DFT results

Within PBEsol, Zr substituting for Ta (site 1 of 2) in Ta4W5Mo (P4/mmm) (1 in 16) is found to have a mean density of states in a window of roughly ±0.4 eV centred on EF of 0.612 states/eV per atom.

Within TPSS, rock-salt InP (Fm-3m) is found to have a mean density of states in a window of roughly ±0.4 eV centred on EF of 0.446 states/eV per atom.

Within r2SCAN+rVV10, a neutral vacancy on the Se sublattice (v_Se) (next to 3 Mn and 1 V) in monoclinic VMnSe₃ (Pm) (30 atoms/cell) (remark: doubtful: the cells may be in different spin or electronic states, so their differences needn't come from the stated change) is found to have a mean density of states in a window of roughly ±0.4 eV centred on EF of 0.428 states/eV per atom, a spin polarization near the Fermi level of 18.19 % and a total magnetic moment per cell of 2.057 μ_B.

Sn substituting for Si (4-fold site) in CoPdGe2Si2 (R3m) (1 in 8) was studied in HSE06, where its mean density of states in a window of roughly ±0.4 eV centred on EF equals 0.217 states/eV per atom.